DFT results

Q: What does PET-MAD-S 1.6 (machine-learned potential) give for In2Ga3AlP6 (Cm) (+0.8% biaxial strain in the (100) plane)?
A: The atomic volume is 22.3 Å^3/atom.